lutetium manganese sulfide (Lu4MnS7) (Cm, monoclinic) was studied in DFT-r2SCAN, where its energy of formation equals -2.08 eV/atom.
Within DFT-r2SCAN, barium europium bismuth oxide (Ba2EuBiO6) (R-3, rhombohedral) is found to have a volume of 16.3 Å³/atom.
intermetallic Hf2NiPt (Pmma, orthorhombic) was studied in DFT-r2SCAN, where its net moment equals 0.00 μB/atom.
Within r²SCAN+U, vanadium fluoride (VF3) (Fd-3m, cubic) is found to have a calculated least direct gap of 1.20 eV.
molybdenum hydride (Mo2H) (P-3m1, trigonal) was studied in DFT-r2SCAN, where its energy of formation equals 0.22 eV/atom.
sodium lithium tungsten oxide (NaLiWO4) (I2_12_12_1, orthorhombic) was studied in DFT-r2SCAN, where its volume equals 13.1 Å³/atom.
titanium platinum antimonide (Ti3Pt4Sb4) (P-43m, cubic) was studied in DFT-HSE06, where its calculated band gap equals 1.30 eV.
La4O4(O2)F2 (Cmm2, orthorhombic) was studied in DFT-HSE06, where its calculated band gap equals 4.27 eV.